equilibrium [La(C₃H₂O₄)(H₂O)₈]⁺ + C₃H₂O₄²⁻ ⇌ [La(C₃H₂O₄)₂(H₂O)₇]⁻ + H₂O in aqueous solution, ligand, in any protonation state: malonate | LC-ωPBE-D3(BJ)/SMD//B3LYP-D4 with no outer waters (remark: the same calculation in ωB97M-V/SMD missed its lab check; the method's mean absolute error on like measurements is 10.4 log units) | log10 of the complex formation constant at 25 °C 7.0
layered hexagonal (held flat) AlN with Fe on 16.7% of the cation sites, stress-free, one quasi-random Al40Fe8N48 cell | r2SCAN+rVV10 (remark: an electronic state is unsure) | average Bader charge of Al 2.53 e | average Bader charge of Fe 1.54 e | average Bader charge of N -2.36 e
a-Zr₂Al₂O₇, reaction Zr-O + HCl → Zr-Cl + H-O of one molecule with one Zr-O bond, one scissile bond of 2.06 Å picked for a low-energy TS, attacked Zr centre bearing 7 O, departing O bearing 1 Al and 2 Zr at 101° and 137° to the scissile bond | r2SCAN+rVV10 (remark: this method missed its lab check on reaction energies; a learned potential made the glass; other bonds change too; the search is unsure in glasses with a metal; the molecule falls apart with no barrier; the attacked bond doesn't fully break) | E(product) − E(empty glass) − E(free molecule) -0.15 eV
amorphous In-Ga-Zn oxide (In:Ga:Zn = 2:1:3), O atom (bonded to 3 In and 1 Zn; 3.66 Å from the defect) at an O vacancy holding one H (charge -1; as H on metal; the missing O was bonded to 2 In, 1 Ga and 1 Zn; nearest metals In at 1.8 Å, In at 2.2 Å, Ga at 2.4 Å, Zn at 2.8 Å and Zn at 3.4 Å) | LAK on r2SCAN geometries (remark: such values missed their lab check; a learned potential made the glass; it may ionize in a larger cell; metals trap two of the electrons, and in HSE06 such forms are almost never as stable as charge +1; includes a lasting rearrangement of the glass) | ¹⁷O QCC (C_Q) 2.44 MHz
titanium monosilicide (Pnma, #62), Ru diffusion by exchange with a vacancy, replacing titanium, paired with a titanium vacancy, with b < c < a | PBEsol on r2SCAN geometries (remark: not checked against measurements; activation energies built on it missed their lab check) | diffusion barrier along [010] 3.29 eV | E_m (3D), upper bound 3.78 eV | E_saddle,max (solute hops) − E_min (solute–vacancy pair) 2.76 eV
diamond cubic Si (Fd-3m), Se on Si's site next to Zn on Si's site, in its lowest form at each charge | DFT-r2SCAN | algebraically smallest eigenvalue of P_ij, the elastic dipole tensor, in the 0 charge state (positive if the crystal expands) 2.9 eV | intermediate eigenvalue of the elastic dipole tensor in charge state 0 (positive for lattice expansion) 3.8 eV | elastic dipole tensor, max. principal value (q = 0, > 0 for expansion) 3.8 eV
aqueous-phase [CrO₃(C₂H₄O₂)], tetrahedral, singlet, ligand bound by 1 carboxyl O, protonated at carboxyl O; ligand, in any protonation state: acetate | ωB97M-V/SMD//B3LYP-D4 with no outer waters | IAO charge on Cr 1.43 e | IAO charge on the ethanoate ligand 0.29 e | avg. O(oxo) IAO charge -0.57 e | IAO partial charge of the most positively charged hydrogen atom 0.424 e
monoclinic hafnium dioxide, complex formed by a Sr-for-Hf substitution and a S-for-O substitution, charge +1, spin 1/2, on the O site with 3 Hf at a mean 2.08 Å, about C1 symmetry, nucleus: Hf with 7 O at 2.09 to 2.25 Å and 1 S at 2.57 Å, 2.57 Å from the atom with the most spin | r2SCAN on HSE06 geometries (remark: this charge is never the stable one; the isotropic part lacks core polarization) | Hf-177 isotropic HFCC -6.98 MHz | ¹⁷⁷Hf anisotropic hyperfine parameter b (A∥ = a + 2b) 0.35 MHz
reaction Rh(MeCp)(chd)* → Rh(chd)* + (MeCp)* on Rh(111) precovered with 7.6 O per nm², 1.57 nm² cell, chd: 1,3-cyclohexadiene | harmonic transition-state theory on RPBE//rev-vdW-DF2 (remark: includes a transfer of charge that depends on the cell, and is probably overstated; the layer has a lower arrangement that the search missed; the search may have missed a lower arrangement of the layer; may be too fast, as any rise to the separated fragments isn't counted) | log10 of the forward rate coefficient in s⁻¹ at 200 °C -5.8 | log10 of the forward rate coefficient in s⁻¹ at 300 °C -2.5 | log10 of the forward rate coefficient in s⁻¹ at 400 °C -0.2
C2H5 adsorbed on Ru(0001) precovered with 9.8 CO per nm², 1.02 nm² cell | rev-vdW-DF2 (remark: this method missed its lab check on clean surfaces) | energy of formation from CH₄(g) and H₂(g) 0.95 eV | weakening of adsorption relative to the clean surface (positive if weaker) 0.21 eV
amorphous InGaZnO₄, H atom (neighbours Ga at 1.67 Å (which has 4 O), Zn at 1.72 Å (3 O); nearest O at 2.51 and 2.58 Å) at interstitial H (charge -1; as H on metal; nearest metals Ga at 1.7 Å, Zn at 1.7 Å, Zn at 2.7 Å, Ga at 3.3 Å and Ga at 3.3 Å) | HSE06 on r2SCAN geometries (remark: such values missed their lab check, which had only other elements; a learned potential made the glass; usually not the lowest form at this charge; includes a lasting rearrangement of the glass) | C_Q (e²qQ/h) of ²H 0.085 MHz | EFG asymmetry parameter η 0.15
corundum (aluminium oxide), Cu-for-Al substitution, spin-polarized, total moment 1 μB at charge state -1 and 0 μB at charge state -2 | DD-r2SCAN (remark: such values missed their lab check) | FWHM at 0 K of the luminescence from electron capture by a centre of charge -1 0.64 eV | free-to-bound emission linewidth at 0 K (hole capture in charge state -2) 0.62 eV
zinc(II) oxide, Pt-for-Zn substitution, BTE-RTA, T = 300 K, n_def = 1×10²⁰ cm⁻³, defect charge -1, spin moment 1 μ_B, off-site Pt, scattering by free carriers excluded | HSE06 (partly with r2SCAN force constants) + T-matrix and Boltzmann transport (remark: the same calculation in r2SCAN missed its lab check on dopants that give free carriers; the defect's scattering is probably a little low; leaves out scattering by the defect's spin or reorientation) | phonon frequency at 50% thermal conductivity accumulation 2.4 THz | cutoff phonon mean free path for 50% accumulation of κ_lat 30 nm
amorphous multicomponent oxide with In, Ga and Zn cations in a mole ratio of 1:1:2, O atom (bonded to 2 Ga and 1 Zn; 3.04 Å from the defect) at an O vacancy holding one H (charge -1; as H on metal; the missing O was bonded to 1 In, 1 Ga and 2 Zn; nearest metals In at 1.6 Å, Ga at 1.6 Å, Zn at 2.5 Å, Ga at 2.9 Å and Zn at 2.9 Å) | HSE06 on r2SCAN geometries (remark: such values missed their lab check; a learned potential made the glass; metals trap two of the electrons, and in HSE06 such forms are almost never as stable as charge +1) | ¹⁷O QCC (C_Q) 5.26 MHz
monoclinic ZrO2 (P21/c), Mn on Zr's site, charge -2, spin 5/2, about C1 symmetry | PBEsol on HSE06 geometries | total spin population on the Mn atoms 4.52 electrons | total spin population on the O atoms 0.39 electrons | total spin population on the Zr atoms 0.09 electrons
parallel bilayer of CdI2-type ZnBr2 on GaSe in AbbA BcA stacking, stacking listed bottom to top, anions in uppercase, layers strained to a common in-plane lattice constant | optB86b-vdW (remark: not checked against measurements; sensitive to the choice of valence shells) | spacing of the atomic planes bounding the van der Waals gap 3.258 Å
gas-phase abstraction reaction of ReCl₅ with CH₃ to give ReCl₄ and CH₃Cl | ωB97X-D3(BJ) | ΔS of reaction at 1 bar and 298 K 22.9 J/(mol K) | zero-point energy difference (products minus reactants) 16.3 kJ/mol
S substituting for Si at the coincidence interface of Si-terminated NiSi2(111) with O-terminated α-quartz SiO2(0001), one solute atom per 0.88 nm², matched at 7:4 surface cells, rotated by 19.1°, SiO2 strained by 2.4% and 2.4% | RPBE (remark: not checked against measurements; an idealized interface, with no sites tried inside the SiO2; the partner has distorted; the solute relaxes over 1 Å off that site) | segregation energy at the most stable site, relative to a substitutional site in bulk NiSi₂ (negative = favorable segregation) -1.61 eV
amorphous In-Ga-Zn oxide (In:Ga:Zn = 2:3:1), O atom (bonded to 2 In and 1 Ga; 2.53 Å from the defect) at interstitial H (charge +1; as a hydroxyl; nearest metals Ga at 2.4 Å, Ga at 2.5 Å, In at 2.7 Å, Ga at 2.9 Å and Ga at 3.0 Å) | DFT-r2SCAN (remark: such values missed their lab check; a learned potential made the glass) | ¹⁷O QCC (C_Q) 4.36 MHz | EFG asymmetry parameter η 0.17
Mo atom inserted into amorphous As₂Se₃, total charge +1, E_F halfway between the band edges, sample mean over cells with the metal at each cell's lowest-energy site | HSE06 on r2SCAN geometries (remark: not checked against measurements; a learned potential made the glass; the guest binds to a flaw of the glass in some cells) | solution energy relative to a free molybdenum atom -5.40 eV
α-beryllia, B-for-Be substitution, total magnetic moment 0 μB for q = -3 and 1 μB for q = -4, metastable configuration at q = -3 | DFT-HSE06 (remark: the same atoms are lower as another defect; an unsure charge correction) | (-4/-3) charge transition level above the VBM 8.38 eV | (-4/-3) charge transition level below the CBM 1.19 eV
CH3 adsorbed on Ir(211) precovered with 12.8 F per nm², 1.09 nm² cell | rev-vdW-DF2 (remark: the layer rearranges into a higher form than its reference, and a lower one may exist) | total net Bader charge summed over the adsorbate atoms 0.09 e | adsorption-induced work function change -0.45 eV | wavenumber of the stiffest harmonic adsorbate mode 3069 cm^-1
fluorine transfer from adsorbed Al(CH₃CH(CH₂)CH₃)F to the Al/Ru-terminated RuAl(110) surface leaving adsorbed Al(CH₃CH(CH₂)CH₃) | rev-vdW-DF2 (remark: this method puts whole depositions too far uphill) | energy of reaction with all species adsorbed separately 0.57 eV
cubic scandium(III) oxide, N-for-O substitution, spin-polarized, total moment 1 μB at charge state 0 and 0 μB at charge state -1 | DD-r2SCAN (remark: such values missed their lab check) | FWHM at 0 K of the luminescence from electron capture by a centre of charge 0 0.64 eV | free-to-bound emission linewidth at 0 K (hole capture in charge state -1) 0.62 eV